First-principles data

Within PBEsol+DMFT, CrMo3C2N2(11-20) surface (P3m1) (5.6-Å-thick slab) is found to have a calculated band gap of 0.0 eV.

Within r2SCAN+D3(BJ)-ATM, Au2Cu3AgIn8 (P1) is found to have a calculated band gap of 0.0 eV.

TaNbCSe2 (Cm) was studied in HSE06+D3(BJ), where its calculated band gap equals 0.0 eV.

Within HSE06, Fr4K2ICl5 (P-3m1) is found to have a calculated band gap of 4.4 eV.

Within HSE03, MnCo3B2 (Fmm2) is found to have a calculated band gap of 0.0 eV.

Within PBEsol+DMFT, the (100) surface of MnAl3 (P42/mnm) (9.3 Å film) is found to have a calculated band gap of 0.0 eV. Measurements on bulk MnAl3 (phase not stated) find a band gap of 0 eV (metallic, no gap).

Within HISS, the (101) surface of SrNi2Ge2 (I4/mmm) (15.3 Å film) is found to have a calculated band gap of 0.0 eV. Measurements on bulk SrNi2Ge2 (ThCr2Si2 type, I4/mmm) find a band gap of 0 eV (a metal, no gap).

Within HSE12s, RuPt(10-11) surface (R-3m) (9.3-Å-thick slab) is found to have a calculated band gap of 0.0 eV.

ordered NbPd2In0.5Ga0.5 (Pmmm) was studied in optB88-vdW, where its calculated band gap equals 0.0 eV.

Within HSE06, TaIr(100) surface (Pmma) (13.7-Å-thick slab) is found to have a calculated band gap of 0.0 eV.

Within HISS+SOC, BeCdHgTe3(010) surface (Cm) (6.5-Å-thick slab) is found to have a calculated band gap of 2.4 eV.

Within HSE06, Ga2AlAs3(100) surface (C2) (6.0-Å-thick slab) is found to have a calculated band gap of 0.9 eV.

A film, in (10-10) orientation, of Zr6CO2 (about 15 Å thick, orientation given in the ordered crystal's axes, with sulfur in place of the outermost oxygen) was studied in HSE06, where its calculated band gap equals 0.0 eV.

ordered Zr2.5Ti0.5Zn2(110) surface (P4/mmm) (4.6-Å-thick slab) was studied in optB88-vdW, where its calculated band gap equals 0.0 eV.

Within HISS, the (11-20) surface of Li2BaSrSb2 (P-3m1) (12.1 Å film) is found to have a calculated band gap of 1.7 eV.

Within HSE06, ordered Sc4Al0.5In0.5BiN2 (Imm2) is found to have a calculated band gap of 0.0 eV.

Within HSE06, AuAlS2 (R-3m) is found to have a calculated band gap of 2.5 eV.

ScCoTiSi2(010) surface (C2/m) (5.8-Å-thick slab) was studied in HSE03, where its calculated band gap equals 0.0 eV.

Within HSE06, Ru3Ir2Co (P-3m1) is found to have a calculated band gap of 0.0 eV.

CaLaCuTe3(110) surface (P2_1/m) (7.7-Å-thick slab) was studied in HSEsol, where its calculated band gap equals 1.9 eV.

GaAlSe3 (C2/m) was studied in GAM, where its calculated band gap equals 1.4 eV.

Within HSE06, ScNi2Cu4 (I4/mmm) is found to have a calculated band gap of 0.0 eV.

Sn2PbCdTe4 (Cmmm) was studied in PBEsol, where its calculated band gap equals 0.0 eV.

Within HISS, LaRhAsF (P4/nmm) is found to have a calculated band gap of 0.0 eV.